Calculated properties

PtHfSi (#216)
functional: HSE06@PBE
computed lowest direct bandgap: 2.693 eV

CdZnC<sub>2</sub>O<sub>6</sub> (#148), neutral C self-interstitial, vs. pure elements, 40 atoms/cell
functional: PBE+D3
remark: doubtful: it includes the strain energy of another functional's geometry
formation energy: 3.91 eV

W<sub>2</sub>TiB<sub>6</sub> (#166), neutral H in an interstitial position, vs. pure elements, 36 atoms/cell
functional: PET-OMAD-S (machine-learned potential)
remark: doubtful
formation energy: 2.06 eV

Ti<sub>3</sub>CN<sub>2</sub> (#164)
functional: DFT (PBEsol)
C<sub>33</sub>: 531.7 GPa
C<sub>44</sub>: 221.4 GPa

WO<sub>3</sub> (#65), neutral W vacancy defect, biaxial ε<sub>∥</sub> = +0.75% on (110), 32 atoms/cell
functional: DFT (PBEsol)
mean outward NN displacement Δr around the defect: -0.029 Å
max. displacement of host atoms: 0.202 Å

SiGe<sub>4</sub>C (#8)
functional: DFT (PBEsol)
ΔE<sub>f</sub>: 0.36 eV per atom

Si<sub>3</sub>C (#115), neutral Si vacancy defect (next to 4 Si), 32-atom supercell
functional: DFT (r2SCAN)
electronic density of states near the Fermi level (within about 0.4 eV): 0.070 states/eV per atom

MoTaS<sub>2</sub>Se<sub>2</sub> (#187), neutral S-on-Se antisite, 24-atom supercell
functional: PBE+D3(BJ)
remark: doubtful
electronic density of states near the Fermi level (within about 0.4 eV): 0.380 states/eV per atom

RbTl<sub>5</sub>Cl<sub>5</sub>Br (#47), neutral Br-on-Cl antisite (site 1 of 3), vs. pure elements, 24 atoms/cell
functional: DFT (PBE)
formation energy: 0.22 eV

Zn<sub>2</sub>Cd<sub>2</sub>S<sub>3</sub>Se (#156), neutral Cd vacancy defect (next to 1 S and 3 Se), 32-atom supercell
functional: PW91
computed largest energy gap near the Fermi level: 1.127 eV
computed energy gap between occupied and unoccupied states: 0.000 eV

ordered Mg<sub>0.5</sub>Cd<sub>0.5</sub>F<sub>2</sub> (#123)
functional: DFT (PBEsol)
static dielectric constant κ: 10.3

Ta<sub>4</sub>CN (#164), Nb-for-Ta substitution (next to 3 C), substitution level 1/16
functional: DFT (PBEsol)
lattice parameter a: 3.095 Å
c-axis length: 9.711 Å
average of the 3 shortest interatomic distances from the doping site: 2.181 Å
change in average atomic volume: 0.106 %

CaCN<sub>2</sub> (#166), (11-20)-oriented surface, 5.6 Å thin film
functional: HSE06@PBE
computed lowest direct bandgap: 3.773 eV

cubic InN, (110)-oriented surface, 5.3 Å thin film
functional: revPBE+D3(BJ)
remark: doubtful: it includes the strain energy of another functional's geometry
specific surface energy: 1.80 J m-2

SrCa2F6, (110) film, about 10 Å thick ({111} on the underlying cubic axes)
functional: PBE0@PBE
computed bandgap energy: 9.24 eV

IrCdSr<sub>3</sub>O<sub>6</sub> (#167), Ga-for-Ir substitution, substitution level 1/4
functional: DFT (LDA)
maximum atom-resolved spin moment: 0.516 Bohr magnetons

TaWSi<sub>4</sub> (#65)
functional: DFT (PBEsol)
electronic density of states near the Fermi level (within about 0.2 eV): 0.240 states/eV per atom

BiNa (#123)
functional: optB88-vdW
ΔE<sub>f</sub>: -0.32 eV per atom
measured: formation enthalpy = -15.6 kcal/mol, or -0.338 eV/atom (298 K)

CsBSe<sub>3</sub> (#14), (001)-oriented surface, 12.2 Å thin film
functional: DFT (PBE)
specific surface energy: 0.23 J m-2

LiFeP (P4/nmm), (100) surface, 7.3 Å film
functional: r²SCAN+rVV10
remark: doubtful
vacuum work function: 4.37 eV

SnTiZr<sub>2</sub>N<sub>4</sub>Cl<sub>4</sub> (#42)
functional: PBE+D3(BJ)
lattice parameter a: 6.982 Å
lattice constant b: 8.099 Å
c-axis length: 16.11 Å

Mo3VS6Te2 (P3m1), P substituting for S (site 6 of 6), 1 in 18
functional: DFT (LDA)
electronic density of states near the Fermi level (within about 0.4 eV): 0.283 states/eV per atom
near-E<sub>F</sub> spin polarization: -18.81 %
total spin moment per cell: 2.545 Bohr magnetons
maximum atom-resolved spin moment: 0.893 Bohr magnetons

CoNi (Fd-3m), (001) surface, 5.2 Å film
functional: rev-vdW-DF2
electronic density of states near the Fermi level (within about 0.2 eV): 1.496 states/eV per atom
near-E<sub>F</sub> spin polarization: -69.45 %
maximum atom-resolved spin moment: 1.832 Bohr magnetons

ordered Sn<sub>0.5</sub>Si<sub>0.5</sub>O<sub>2</sub> (#20)
functional: SevenNet-l3i5+D3(BJ) (machine-learned potential)
modulus of rigidity (Hill average): 15.13 GPa
Young's modulus (Voigt–Reuss–Hill average): 33.82 GPa

AlGa<sub>3</sub>In<sub>4</sub>N<sub>8</sub> (#156), neutral In self-interstitial, 48-atom supercell
functional: DFT (PBEsol)
remark: doubtful: the cell, or its vacuum, may be too small for this result
total spin moment per cell: 0.250 Bohr magnetons
maximum atom-resolved spin moment: 0.033 Bohr magnetons

Ga<sub>3</sub>PAsSb (#8), (010)-oriented surface, 6.2 Å thin film
functional: DFT (PBE)
specific surface energy: 0.57 J m-2

MoWSe<sub>3</sub>Te (#156), neutral Te vacancy defect, vs. pure elements, 24 atoms/cell
functional: DFT (PBEsol)
remark: doubtful: it includes the strain energy of another functional's geometry
formation energy: 2.30 eV

Co<sub>2</sub>Fe<sub>5</sub> (#12)
functional: DFT (PBEsol)
lattice parameter a: 16.12 Å
lattice constant b: 3.961 Å
c-axis length: 2.432 Å
ρ<sub>calc</sub>: 8.538 g/cm^3
average distance from each atom to its closest neighbor: 2.410 Å
conventional unit-cell parameter β: 96.00 deg

LiBiCl4 (C2/m), sheet, 1 layer
functional: PET-OMat-S (machine-learned potential)
remark: doubtful: it includes the strain energy of another functional's geometry
ΔE<sub>f</sub>: -1.42 eV per atom

NbHf<sub>5</sub>C<sub>6</sub> (#164), neutral C vacancy defect (site 1 of 3), vs. pure elements, 48 atoms/cell
functional: DFT (LDA)
formation energy: 1.59 eV

In<sub>7</sub>Pt<sub>3</sub> (#229), Cd-for-In substitution (4-fold site), substitution level 1/28
functional: DFT (PBEsol)
electronic density of states near the Fermi level (within about 0.4 eV): 0.258 states/eV per atom

WVN<sub>2</sub> (#44), (100)-oriented surface, 9.8 Å thin film
functional: r²SCAN+SOC
remark: doubtful: it includes the strain energy of another functional's geometry
specific surface energy: 2.77 J m-2